Simulation summary

crystal; system; method; nearest-neighbour distance from the molecule's Cl to surface Mo [Å]; d(Hf_mol···O_inh), shortest [Å]; vertical distance of the precursor's Hf above the undisturbed layer's highest heavy atom [Å]; Q_Bader(adsorbate) [e]
clean Mo(110); "HfCl4 adsorbed on a full inhibitor layer of acetic acid (bound by AcOH → C2H3O* + O* + ½ H2; 3.9 per nm²), less one molecule per cell,, supercell area of 1.54 nm²"; r2SCAN+rVV10; 2.53; 2.06; -0.4; -0.14